Simulation summary

At the DFT (PBEsol) level, perovskite SrTiO3 with 1 Zr for Ti in 4 formula units ((001) film at +1% biaxial strain, space group P1, pseudocubic axes a ≤ b, single domain at 0 K and fixed strain) (remark: the same calculation in r2SCAN+rVV10 missed its lab check; for one orientation of the dopants; the cell is polar, so this may be a frozen ferroelectric's response; omits the quantum motion that keeps real SrTiO3 non-polar) shows a lowest principal static dielectric constant of 51.4, an intermediate principal static dielectric constant of 59.3 and a largest eigenvalue of the static dielectric tensor of 71.9.